First-principles data

Ti7FeIn4N4 (C2/m), close pair / hybrid DFT (HSE06) / density of electronic states g(E) within roughly 0.4 eV on either side of the Fermi level 0.320 states/eV per atom / spin polarisation near the Fermi level -0.43 % / net spin magnetization integrated over the cell 6.395 Bohr magnetons / maximum site-projected spin moment 3.235 Bohr magnetons
ordered Sc3In0.25Al0.75 (P4/mmm, tetragonal), Ge_{Al} (site 2 of 2), 1 of 6 replaced / hybrid DFT (HSE06) / density of electronic states g(E) within roughly 0.4 eV on either side of the Fermi level 1.132 states/eV per atom
Nb3MoS7Se (R3m, rhombohedral), neutral V_{S} (site 1 of 7), 36 atoms per supercell / DFT (LDA) / density of electronic states g(E) within roughly 0.4 eV on either side of the Fermi level 0.637 states/eV per atom
Co2Ga3 (P-3m1), neutral Ga interstitial, 30-atom cell / DFT (r2SCAN) / density of electronic states g(E) within roughly 0.4 eV on either side of the Fermi level 0.580 states/eV per atom
Mg2RhAu (P4/mmm, tetragonal), Zn_{Au}, 1 of 8 replaced / rVV10+SOC / density of electronic states g(E) within roughly 0.4 eV on either side of the Fermi level 0.334 states/eV per atom
Ta3W3C2N4 (P3m1, trigonal), neutral V_{Ta} (site 1 of 3), 48 atoms per supercell / MVS / density of electronic states g(E) within roughly 0.4 eV on either side of the Fermi level 0.194 states/eV per atom
Y2BiO2 (I4/mmm, tetragonal) / hybrid DFT (HSE06) / density of electronic states g(E) within roughly 0.4 eV on either side of the Fermi level 0.113 states/eV per atom
Ti2V2ZnAlC2 (Imm2) / DFT-PBEsol / density of electronic states g(E) within roughly 0.4 eV on either side of the Fermi level 0.516 states/eV per atom / ΔE_mix vs. P-6m2 V4ZnAlC2 and P-6m2 Ti4ZnAlC2 -0.491 meV per atom
ordered PtS0.6Se1.2Te0.2 (P3m1, trigonal), neutral V_{Se} (site 5 of 6), 45 atoms per supercell / rVV10 / density of electronic states g(E) within roughly 0.4 eV on either side of the Fermi level 0.337 states/eV per atom
CaSc2Cu9 (C2/m, monoclinic), neutral V_{Sc}, 36 atoms per supercell / DFT (LDA) (remark: doubtful: the k-mesh, or the interpolation on it, may be too coarse) / density of electronic states g(E) within roughly 0.4 eV on either side of the Fermi level 0.583 states/eV per atom
Pd2SnSe3 (P-3) / DFT-PBEsol / density of electronic states g(E) within roughly 0.4 eV on either side of the Fermi level 0.484 states/eV per atom
CeCo3B2 (P6/mmm, hexagonal) / DFT-PBEsol / density of electronic states g(E) within roughly 0.4 eV on either side of the Fermi level 0.765 states/eV per atom
TaW2N3 (P3m1, trigonal), O_{N} (site 3 of 6), 1 of 24 replaced / DFT (r2SCAN) / density of electronic states g(E) within roughly 0.4 eV on either side of the Fermi level 0.591 states/eV per atom
tantalum disilicide (P3212, trigonal), Mn_{Ta}, 1 of 9 replaced / HISS / density of electronic states g(E) within roughly 0.4 eV on either side of the Fermi level 0.191 states/eV per atom
Ru5AuGa6 (Immm, orthorhombic) / r2SCAN+rVV10+SOC / density of electronic states g(E) within roughly 0.4 eV on either side of the Fermi level 0.426 states/eV per atom
Mg7Sb (P-6m2, hexagonal), neutral Mg_{Sb}, 48 atoms per supercell / OFR2 (remark: doubtful) / density of electronic states g(E) within roughly 0.4 eV on either side of the Fermi level 0.426 states/eV per atom
MnRh4CuGa2 (P4/mmm, tetragonal), neutral V_{Ga} (site 1 of 2), 32 atoms per supercell / DFT (r2SCAN) (remark: not the ground state) / density of electronic states g(E) within roughly 0.4 eV on either side of the Fermi level 0.855 states/eV per atom / spin polarisation near the Fermi level 19.46 % / net spin magnetization integrated over the cell 17.04 Bohr magnetons / maximum site-projected spin moment 3.857 Bohr magnetons
CaY3 (P-6m2, hexagonal), Zr_{Y} (next to 12 Y), 1 of 27 replaced / HISS / density of electronic states g(E) within roughly 0.4 eV on either side of the Fermi level 1.216 states/eV per atom
SrPt4In (F-43m, cubic), Tl_{In}, 1 of 4 replaced / DFT (r2SCAN) / density of electronic states g(E) within roughly 0.4 eV on either side of the Fermi level 0.365 states/eV per atom
dimolybdenum phosphide (I4/mcm, tetragonal) / DFT-PBEsol / density of electronic states g(E) within roughly 0.4 eV on either side of the Fermi level 0.718 states/eV per atom
HfZrMoZn (P4mm, tetragonal) / r2SCAN+SOC / density of electronic states g(E) within roughly 0.4 eV on either side of the Fermi level 0.824 states/eV per atom
BaNb4O6 (P4/mmm, tetragonal), Sr_{Ba}, 1 of 4 replaced / DFT (r2SCAN) / density of electronic states g(E) within roughly 0.4 eV on either side of the Fermi level 0.232 states/eV per atom
Sc2RuZn4 (P4/nmm), Ga substituting for Zn, 1 in 16 / HSE03 / density of electronic states g(E) within roughly 0.4 eV on either side of the Fermi level 0.242 states/eV per atom
Zr2InN (P63/mmc), Na substituting for Zr, 1 in 16 / MS-PBEl / density of electronic states g(E) within roughly 0.4 eV on either side of the Fermi level 0.353 states/eV per atom
Ca2BiAs (P4/mmm, tetragonal) / hybrid DFT (HSE06) / density of electronic states g(E) within roughly 0.4 eV on either side of the Fermi level 0.342 states/eV per atom
Hf2Ge (I4/mcm), In substituting for Hf, 1 in 16 / DFT (r2SCAN) / density of electronic states g(E) within roughly 0.4 eV on either side of the Fermi level 0.448 states/eV per atom
ZrIrRhIn (I-4m2, tetragonal) / r2SCAN+D3(BJ)-ATM+SOC / density of electronic states g(E) within roughly 0.4 eV on either side of the Fermi level 0.291 states/eV per atom
Y6GaSb2 (P31m, trigonal) / optB86b-vdW / density of electronic states g(E) within roughly 0.4 eV on either side of the Fermi level 1.379 states/eV per atom
BaPt2Zn4 (P42/mnm, tetragonal), Ir_{Pt}, 1 of 8 replaced / DFT-PBEsol / density of electronic states g(E) within roughly 0.4 eV on either side of the Fermi level 0.307 states/eV per atom
ordered Ta0.5Nb0.5CuAl (Amm2, orthorhombic), neutral Al_{Cu} (site 2 of 3), 36 atoms per supercell / r2SCAN+D3(BJ)+SOC / density of electronic states g(E) within roughly 0.4 eV on either side of the Fermi level 0.526 states/eV per atom
Co2FeAl (Fm-3m, cubic), Ge_{Co}, 1 of 16 replaced / r2SCAN+rVV10 / density of electronic states g(E) within roughly 0.4 eV on either side of the Fermi level 0.322 states/eV per atom / spin polarisation near the Fermi level 6.65 % / net spin magnetization integrated over the cell 41.08 Bohr magnetons / maximum site-projected spin moment 3.005 Bohr magnetons
Ba2AgZn3Sn4 (P-4m2) / DFT-PBEsol / density of electronic states g(E) within roughly 0.4 eV on either side of the Fermi level 0.322 states/eV per atom